ωB97M-V//ωB97X-D3(BJ) gives the reactant complex of the gas-phase protolysis Cu(P(CH3)3)(acac) + CH3OH → Cu(P(CH3)3)(CH3O) + Hacac (singlet; Hacac: acetylacetone (enol), acac: acetylacetonate) (remark: not checked against measurements) an enthalpy at 298 K relative to the separated reactants of -45.0 kJ/mol.
PBE0-D3(BJ)//ωB97X-D3(BJ) gives the reactant complex (RC) for the ligand-exchange reaction Ti(CH3)2I2 + Al(CH3)3 → Ti(CH3)3I + Al(CH3)2I in the gas phase (in the singlet electronic state) (remark: not checked against measurements) an enthalpy at 298 K relative to the separated reactants of -31.2 kJ/mol.
r2SCAN-D4//ωB97X-D3(BJ) predicts that the reactant complex of the gas-phase protolysis CuI + CH3CH(CH3)OH → Cu(CH3CH(CH3)O) + HI (in the singlet electronic state) (remark: not checked against measurements) has an enthalpy at 298 K relative to the separated reactants of -135.8 kJ/mol.
r2SCAN-D4//ωB97X-D3(BJ) predicts that the precursor complex for gas-phase protolysis, Sn(N(CH3)2)4 + CH3OH → Sn(N(CH3)2)3(CH3O) + HN(CH3)2 (in the singlet electronic state) (remark: not checked against measurements) has an enthalpy at 298 K relative to the separated reactants of -33.7 kJ/mol.
PBE0-D3(BJ)//ωB97X-D3(BJ) predicts that the reactant complex of the gas-phase ligand exchange Rh(EtCp)(chd) + Al(CH3)3 → Rh(CH3)(chd) + Al(EtCp)(CH3)2 (singlet; chd: 1,3-cyclohexadiene) (remark: not checked against measurements) has an enthalpy at 298 K relative to the separated reactants of -26.0 kJ/mol.
PW6B95-D3(BJ)//ωB97X-D3(BJ) gives the gas-phase adduct of WCl3F2 with HF preceding protonolysis to WCl2F3 and HCl (multiplicity: doublet) (remark: not checked against measurements; strong spin-orbit coupling is left out) an enthalpy at 298 K relative to the separated reactants of -43.2 kJ/mol.
PW6B95-D3(BJ)//ωB97X-D3(BJ) predicts that the complex of WO2(C2H5)Cl with Al(C2H5)2Cl formed when WO2Cl2 and Al(C2H5)3 exchange ligands in the gas phase (in the singlet electronic state) (remark: not checked against measurements) has an enthalpy at 298 K relative to the separated reactants of -196.8 kJ/mol.
ωB97M-V//ωB97X-D3(BJ) predicts that the pre-reactive complex of the gas-phase protonolysis reaction ZnCl2 + (CH3)2NNH2 -> Zn(CH3N(CH3)NH)Cl + HCl (in the singlet electronic state) (remark: not checked against measurements) has an enthalpy at 298 K relative to the separated reactants of -108.5 kJ/mol.
PBE0-D3(BJ)//ωB97X-D3(BJ) gives an intermediate in the gas-phase exchange of ligands between WO(CH3)Cl3 and Al(CH3)3 to give WO(CH3)2Cl2 and Al(CH3)2Cl (singlet state, after bond formation but before bond cleavage) (remark: not checked against measurements) an enthalpy at 298 K relative to the separated reactants of -29.9 kJ/mol.
r2SCAN-D4//ωB97X-D3(BJ) gives the product complex of the gas-phase protolysis Rh(EtCp)(cod) + CH3OH → Rh(CH3O)(cod) + EtCpH (singlet; EtCpH: 1-ethylcyclopentadiene, cod: 1,5-cyclooctadiene) (remark: not checked against measurements) an enthalpy at 298 K relative to the separated reactants of 70.5 kJ/mol.
ωB97M-V//ωB97X-D3(BJ) gives the product complex of the gas-phase reaction CoCp2 + SiF(OSiH3)3 → CoCpF + Si(OSiH3)3(cyclo[CHCHCHCHCH]) (doublet; second reactant: a molecular model of a fluoride; surface modeled: silica) (remark: not checked against measurements) an enthalpy at 298 K relative to the separated reactants of 130.4 kJ/mol.
ωB97M-V//ωB97X-D3(BJ) gives the pre-reactive complex of the abstraction Ti(CH3)Cl3 + SiH3 → Ti(CH3)Cl2 + SiH3Cl in the gas phase (multiplicity: doublet) (remark: not checked against measurements) an enthalpy at 298 K relative to the separated reactants of -11.2 kJ/mol.